Calculations on C14H10N8S2 [P-1] with r2SCAN+rVV10 shifted to the HSE06 gap yield a static refractive index n(0) of 1.86, a clamped-ion dielectric permittivity ε(∞) of 3.46, a real refractive index (589 nm) of 1.91, a birefringence in the long-wavelength limit of 0.265, a birefringence at 589 nm of 0.298 and an Abbe number Vd of 23.
Calculations on RbMg2In2Cl7 [C2/m] with r2SCAN+rVV10 shifted to the HSE06 gap yield a static refractive index n(0) of 1.88, a clamped-ion dielectric permittivity ε(∞) of 3.53, a real refractive index (589 nm) of 1.93, a birefringence in the long-wavelength limit of 0.016, a birefringence at 589 nm of 0.018 and an Abbe number Vd of 22.
Calculations on Na3Sc3TiS8 [R-3m] with r2SCAN shifted to the HSE06 gap yield a static refractive index n(0) of 2.49, a clamped-ion dielectric permittivity ε(∞) of 6.18, a real refractive index (589 nm) of 2.95, a birefringence in the long-wavelength limit of 0.288, a birefringence at 589 nm of 0.682 and a direct absorption edge (α = 1 μm⁻¹) of 2.05 eV.
With r2SCAN+rVV10 shifted to the HSE06 gap, we obtain for CsSnBrCl2 [I4/mcm] a static refractive index n(0) of 2.24, a clamped-ion dielectric permittivity ε(∞) of 5.04, a real refractive index (589 nm) of 2.46, a birefringence in the long-wavelength limit of 0.413, a birefringence at 589 nm of 0.410 and a direct absorption edge (α = 1 μm⁻¹) of 1.19 eV.
With r2SCAN shifted to the HSE06 gap, we obtain for ordered Mg0.75Zn0.25O [Pm-3m] a static refractive index n(0) of 1.79, a clamped-ion dielectric permittivity ε(∞) of 3.19, a real refractive index (589 nm) of 1.81, an Abbe number Vd of 50, a direct absorption edge (α = 1 μm⁻¹) of 5.30 eV and a theoretical excess of the optical onset over the energy gap of 1.09 eV.
Calculations on Na2Mn3Br6Cl2 [R-3m] with r2SCAN+U+rVV10 shifted to the HSE06 gap yield a static refractive index n(0) of 1.80, a clamped-ion dielectric permittivity ε(∞) of 3.22, a real refractive index (589 nm) of 1.83, a birefringence in the long-wavelength limit of 0.012, a birefringence at 589 nm of 0.013 and an Abbe number Vd of 33.
Calculations on Bi2TeS2 [R-3m] with r2SCAN shifted to the HSE06 gap + SOC yield a static refractive index n(0) of 4.55, a clamped-ion dielectric permittivity ε(∞) of 20.7, a real refractive index (589 nm) of 5.20, a birefringence in the long-wavelength limit of 0.555, a birefringence at 589 nm of 0.188 and a direct absorption edge (α = 1 μm⁻¹) of 0.74 eV.
Calculations on MnFe3O5 [Cmcm] with r2SCAN+U shifted to the HSE06 gap yield a static refractive index n(0) of 2.44, a clamped-ion dielectric permittivity ε(∞) of 5.94, a real refractive index (589 nm) of 2.42, a birefringence in the long-wavelength limit of 0.177, a birefringence at 589 nm of 0.417 and a direct absorption edge (α = 1 μm⁻¹) of 1.85 eV.